Sc/P co-substituted anatase TiO₂ with 1 Sc and 1 P on the Ti sublattice per 16 f.u., lowest arrangement found, stress-free, space group P1 / r²SCAN+rVV10 (remark: not checked against measurements) / effective CN of Sc atoms 4.8 / largest deviation of Sc from its ideal lattice site 0.20 angstrom / average length of the bonds to phosphorus 1.555 angstrom / minimum first-shell bond length R_min of P 1.536 angstrom / effective CN of P atoms 4 / largest deviation of P from its ideal lattice site 0.47 angstrom
(Sc, W):ZrO₂, antipolar orthorhombic Pbca, Sc/(all cations) = 12.5%, W/(all cations) = 6.25%, stress-free, one quasi-random Zr26Sc4W2O64 cell / r²SCAN+rVV10 / average effective coordination number of Sc 6.8 / average bond distance of Sc to its bonded neighbors 2.166 angstrom / average effective coordination number of Zr 6.7 / average bond distance of Zr to its bonded neighbors 2.143 angstrom / average effective coordination number of W 6.3 / average bond distance of W to its bonded neighbors 1.970 angstrom
P21/c Hf₀.₂₅Zr₀.₇₅O₂ with 12.5% of the cations replaced by Sc, charge-balanced by O vacancies at 3.12% site concentration, stress-free, one quasi-random Zr21Hf7Sc4O62 cell / r²SCAN+rVV10 / average effective coordination number of Sc 6.2 / average bond distance of Sc to its bonded neighbors 2.124 angstrom / average effective coordination number of Zr 6.6 / average bond distance of Zr to its bonded neighbors 2.135 angstrom / average effective coordination number of Hf 6.5 / average bond distance of Hf to its bonded neighbors 2.117 angstrom